formula & space group & theory & remark & heat of formation [eV per atom] \\
\hline
Al1 Bi1 Ga1 P1 & No. 1 & DFT (LDA) & doubtful: it includes the strain energy of another functional's geometry & -0.09 \\
Mo1 S2 Se2 W1 & No. 156 & PBE+D3(BJ) & - & -0.79 \\
hexagonal Mg₂CeCu₉ intermetallic & P6₃/mmc, hexagonal & MACE-MPA-0 (machine-learned potential) & - & -0.15 \\
Ti-Cu-Al compound TiCu$_{2}$Al & No. 99 & PET-OMat-S (machine-learned potential) & - & -0.20 \\
Ni-Pd-In compound NiPdIn$_{2}$ & No. 12 & DFT-PBE & doubtful: it includes the strain energy of another functional's geometry & -0.28 \\
S1 Se1 Sn4 Te2 & No. 6 & DFT (LDA) & doubtful: it includes the strain energy of another functional's geometry & -0.35 \\
NaV$_{6}$Cu$_{2}$O$_{12}$ (sodium vanadium copper oxide) & No. 147 & PBE+U & - & -2.16 \\
MgNi$_{2}$P (magnesium nickel phosphide) & No. 62 & DFT-r2SCAN & - & -0.58 \\